Calculations on the Ge–Ge complex (Ge_Zr–Ge_Zr) in baddeleyite (ZrO2) (charge state -2) with r²SCAN yield a Bader charge of O (one atom 3.0 Å from the defect's centre) of -1.33 e, a Bader charge of Zr (one atom 3.1 Å from the defect's centre) of 2.67 e, a Bader charge of O (one atom 3.1 Å from the defect's centre) of -1.31 e, a Bader charge of O (one atom 3.3 Å from the defect's centre) of -1.33 e, a Bader charge of O (one atom 3.4 Å from the defect's centre) of -1.30 e and a Bader charge of O (one atom 3.7 Å from the defect's centre) of -1.35 e.
Calculations on a surface O atom (bonded to 2 La, and to Hf of the adsorbate; 0.2 Å below the adsorbate-free surface's top heavy atom) beside the adsorbed product of the step O-H* + Hf(NEtMe)4 → O-Hf(NEtMe)3* + HNEtMe on hydroxyl-terminated hexagonal La2O3(0001) with a surface OH density of 10.0 nm⁻² (adsorbed at a surface density of 0.83 × 10¹⁴ per cm²) with r2SCAN on r2SCAN+rVV10 geometries (remark: one of several forms of this termination; the surface is metastable, as it has a lower form; the product may have lower forms; a little less sure, as it converged slowly) yield a Bader charge of O (with the core hole, counting its charge) of -0.79 e.
With r²SCAN, we obtain for an added O atom (bonded to 5 Ti at 2.00 to 2.31 Å; in the electrode's outer plane) at O on N's site (in the electrode's outer plane) in a stack of amorphous ZrO2 capacitor with TiN(001) electrodes and 5.2 excess O atoms per nm² (remark: one small model of the interface) a Bader charge of O (ground state) of -1.34 e.
Calculations on the Hf–Zn complex (Hf_Al–Zn_Al) in alpha-Al2O3 [R-3c, rhombohedral] (charge state 0) with r²SCAN yield a Bader charge of O (mean over 3 atoms 1.6 Å from the defect's centre) of -1.53 e, a Bader charge of O (mean over 3 atoms 2.7 Å from the defect's centre) of -1.58 e, a Bader charge of Al (mean over 3 atoms 2.8 Å from the defect's centre) of 2.52 e, a Bader charge of O (mean over 3 atoms 3.0 Å from the defect's centre) of -1.57 e, a Bader charge of Al (mean over 2 atoms 3.0 Å from the defect's centre) of 2.52 e and a Bader charge of O (mean over 2 atoms 4.6 Å from the defect's centre) of -1.68 e.
Calculations on a surface O atom (bonded to Si, and to Sb of the adsorbate; 0.3 Å below the adsorbate-free surface's top heavy atom) beside the adsorbed product of the step O-Sb(OEt)2* + H → O-Sb(OEt)* + EtOH (earlier: Sb(OEt)3 binds at O-H and loses OEt as EtOH) on α-cristobalite SiO2(101) with 4.9 single silanols per nm² (coverage 0.61 per nm²) with r2SCAN on r2SCAN+rVV10 geometries (remark: the product may have lower forms) yield a Bader charge of O (ground state) of -1.47 e.
With r2SCAN on r2SCAN+rVV10 geometries, we obtain for a surface O atom (bonded to 2 H and In; donating 2 H bonds to O; 0.9 Å above the adsorbate-free surface's top heavy atom) beside reacted HCOOH (split into CHO2 (on In) and H (on O)) on hydroxylated (111) surface of bixbyite-type In2O3 with a bridging OH coverage of 3.4 nm⁻² (adsorbed at a surface density of 0.56 × 10¹⁴ per cm²) (remark: other products may be lower) a Bader charge of O (ground state) of -1.32 e and a Bader charge of O (with the core hole, counting its charge) of -1.04 e.
With r2SCAN on r2SCAN+rVV10 geometries, we obtain for an O atom (bonded to 2 Ge of the surface) of reacted N2O (split into N2 (with no bond to the surface) and O (on Ge)) on Ge(100)(2×1) with 0.5 ML OH and 0.5 ML H paired on each dimer, with OH confined to one side of the row (adsorbed at a surface density of 0.78 × 10¹⁴ per cm²) (remark: other products may be lower) a Bader charge of O (ground state) of -1.24 e, a Bader charge of O (with the core hole, counting its charge) of -0.77 e and an adsorbate's gain of Bader electrons with the core hole (which overstates the charge transfer) of 0.52.
With r²SCAN, we obtain for Mg on Hf's site next to Zr on Hf's site in monoclinic HfO2 [P21/c] (charge -2) a Bader charge of O (one atom 0.7 Å from the defect's centre) of -1.32 e, a Bader charge of O (one atom 2.3 Å from the defect's centre) of -1.31 e, a Bader charge of O (mean over 2 atoms 2.4 Å from the defect's centre) of -1.34 e, a Bader charge of O (one atom 2.9 Å from the defect's centre, the lower in value of 2 sorts there) of -1.36 e, a Bader charge of O (one atom 2.9 Å from the defect's centre, the higher in value of 2 sorts there) of -1.30 e and a Bader charge of Hf (one atom 3.0 Å from the defect's centre) of 2.63 e.